Calculations on Nd₄As₃Te [No. 65] with r2SCAN+rVV10 yield an E_f of -1.81 eV atom⁻¹.
With r2SCAN, we obtain for gallium orthoarsenate (GaAsO₄) [No. 14] an E_f of -1.63 eV atom⁻¹. Experimentally, GaAsO4 (P3121) has a formation enthalpy of -240.6 kcal/mol (298 K).
With r2SCAN+rVV10, we obtain for CaTe₃O₈ [No. 84] an E_f of -1.62 eV atom⁻¹.
With r2SCAN+rVV10, we obtain for Ga₂SiSe [No. 122] an E_f of -0.30 eV atom⁻¹.
Calculations on germanium-I with HSE06 yield an E_f of 0.00 eV atom⁻¹.
Calculations on CaPbTe₂ [No. 123] with r2SCAN yield an E_f of -1.21 eV atom⁻¹.
Calculations on ScCr₂SbO₈ [No. 8] with r2SCAN+U yield an E_f of -2.12 eV atom⁻¹.
Calculations on Zn₈Te₇Se [No. 111] with r2SCAN+rVV10 yield an E_f of -0.56 eV atom⁻¹.
With r2SCAN, we obtain for C40 tantalum disilicide [No. 181] an E_f of -0.46 eV atom⁻¹. In the lab, it shows a formation enthalpy of -28 kcal/mol (C40).
With r2SCAN, we obtain for trichromium silicide (Cr₃Si) [No. 223] an E_f of -0.16 eV atom⁻¹. As measured, it has a formation enthalpy of -140 kJ/mol (298 K).
Calculations on KBaTa₂O₆ [No. 123] with r2SCAN yield an E_f of -3.07 eV atom⁻¹.
With r2SCAN+U, we obtain for TiV3O9 [C2/m] an E_f of -2.53 eV atom⁻¹.
Calculations on Hf₅O₂ [No. 15] with r2SCAN yield an E_f of -1.67 eV atom⁻¹.
With r2SCAN, we obtain for LaNi₄In₆ [No. 121] an E_f of -0.35 eV atom⁻¹.
With r2SCAN+rVV10, we obtain for LiSmTe₂ [No. 166] an E_f of -1.53 eV atom⁻¹.
Calculations on Tl₂DyCl₅ [No. 62] with r2SCAN+rVV10 yield an E_f of -2.02 eV atom⁻¹.
Calculations on Rb2LaCl5 [Pnma] with r2SCAN yield an E_f of -2.56 eV atom⁻¹.
With r2SCAN+rVV10, we obtain for Dy₄SnTe₃ [No. 166] an E_f of -1.42 eV atom⁻¹.
With r2SCAN, we obtain for Ba₃Pd₂Au₃ [No. 63] an E_f of -0.73 eV atom⁻¹.
With HSE06+D3, we obtain for Ca₂TeCl₂ [No. 166] an E_f of -2.35 eV atom⁻¹.
With r2SCAN, we obtain for Sr₆ZrO₈ [No. 225] an E_f of -3.17 eV atom⁻¹.
With r2SCAN, we obtain for Mn₃Sn [No. 225] an E_f of -0.02 eV atom⁻¹.
With r2SCAN, we obtain for ZrTa₃C₄ [No. 139] an E_f of -0.77 eV atom⁻¹.
With r2SCAN+rVV10, we obtain for Rb₂AgAs [No. 63] an E_f of -0.46 eV atom⁻¹.